Calculated properties

sX-LDA run on PdAsS in P213, (001) surface, 11.8 Å film (remark: doubtful: this k-mesh is coarse for a metal) finished: electron affinity (EA) = 5.42 eV
HSE06 hybrid DFT run on HgAsP in R3m, (11-20) surface, 7.0 Å film finished: electron affinity (EA) = 4.61 eV
mTASK run on MgTiO3(010) slab in P-1, triclinic, 9.7 Å thick layer finished: electron affinity (EA) = 2.75 eV
DFT-LDA run on wolframite-type ScNbO4(110) slab, 7.3 Å thick layer finished: electron affinity (EA) = 4.18 eV
revTPSS run on LiSbO3(11-20) slab in R-3c, rhombohedral, 10.4 Å thick layer finished: electron affinity (EA) = 5.93 eV
HSE06 hybrid DFT run on Sc2S2Te in Immm, (010) surface, 7.6 Å film finished: electron affinity (EA) = 3.81 eV
HISS run on LuAgTe2(100) slab in P-421m, tetragonal, 13.7 Å thick layer finished: electron affinity (EA) = 4.37 eV
DFT-LDA run on HfZrTi2S8 in C2/m, sheet, 2 layers finished: electron affinity (EA) = 5.97 eV
r2SCAN+rVV10 run on Ca2Ni3O8(110) slab in C2/m, monoclinic, 10.0 Å thick layer finished: electron affinity (EA) = 4.94 eV
r2SCAN meta-GGA run on Sc2Te3(0001) slab in R-3c, rhombohedral, 6.6 Å thick layer finished: electron affinity (EA) = 3.96 eV
r2SCAN meta-GGA run on MgCd2O3(010) slab in Cc, monoclinic, 15.6 Å thick layer finished: electron affinity (EA) = 4.51 eV
TASK run on LiO(11-20) slab in P-6m2, hexagonal, 9.3 Å thick layer finished: electron affinity (EA) = 0.84 eV
DFT-LDA run on Ba2Au2Sn(100) slab in Immm, orthorhombic, 4.8 Å thick layer finished: electron affinity (EA) = 2.31 eV
HSE06 hybrid DFT run on Bi2Se3(0001) slab in R-3c, rhombohedral, 9.7 Å thick layer finished: electron affinity (EA) = 3.74 eV
MS-B86bl run on Na3SmBr6(11-20) slab in R-3, rhombohedral, 3.7 Å thick layer finished: electron affinity (EA) = 5.70 eV
HSE06 hybrid DFT run on InAl2P2As, slab model of the (100) surface, ~8 Å thick, indexed on the ordered crystal's axes finished: electron affinity (EA) = 4.00 eV
vdW-DF3-opt2 run on RbCuO2(100) slab in Cmcm, orthorhombic, 9.7 Å thick layer finished: electron affinity (EA) = 2.96 eV
r2SCAN+SOC run on Sc5SbSe5(100) slab in C2/m, monoclinic, 5.8 Å thick layer finished: electron affinity (EA) = 3.61 eV
HSE06 hybrid DFT run on CdGaNO(110) slab in Pca21, orthorhombic, 8.9 Å thick layer finished: electron affinity (EA) = 4.01 eV
HSE06 hybrid DFT run on AgAsO3(110) slab in C2/m, monoclinic, 8.2 Å thick layer finished: electron affinity (EA) = 3.91 eV
r2SCAN meta-GGA run on corundum-type In2O3 in R-3c, (11-20) surface, 11.0 Å film finished: electron affinity (EA) = 5.79 eV [measured: In2O3 (Ia-3): electron affinity = 4.5 eV]
r2SCAN meta-GGA run on Mg2SeI2, tellurium on the selenium site in a sheet, 1-in-7 replacement finished: electron affinity (EA) = 3.32 eV
HSE06 hybrid DFT run on Sc2BiSbO8(010) slab in Cmmm, orthorhombic, 10.4 Å thick layer finished: electron affinity (EA) = 6.34 eV
HISS run on CuHgSI in Pna21, (010) surface, 8.3 Å film finished: electron affinity (EA) = 3.83 eV
r2SCAN+D3(BJ) run on Sn3PtS8 in R-3m, sheet, 1 layer finished: electron affinity (EA) = 4.98 eV
HSE12s run on Hf2Zr3S7Se3, tin on the hafnium site (next to 2 S and 4 Se) in a sheet, 1-in-4 replacement finished: electron affinity (EA) = 5.44 eV
HISS run on Hg2SiTe4(101) slab in I-42m, tetragonal, 5.6 Å thick layer finished: electron affinity (EA) = 3.52 eV
HISS run on CdZn4Se2Te3(010) slab in Cm, monoclinic, 4.2 Å thick layer finished: electron affinity (EA) = 2.93 eV
N12 run on Ba4SbTe2Cl(100) slab in I4/mmm, tetragonal, 3.4 Å thick layer finished: electron affinity (EA) = 1.94 eV
HISS run on ScAgF4(110) slab in P21/c, monoclinic, 9.7 Å thick layer finished: electron affinity (EA) = 3.39 eV
r2SCAN meta-GGA run on LaVO3(100) slab in Pnma, orthorhombic, 11.0 Å thick layer (remark: not the ground state) finished: electron affinity (EA) = 3.21 eV
r2SCAN meta-GGA run on SiBiTe3, nanosheet finished: electron affinity (EA) = 3.86 eV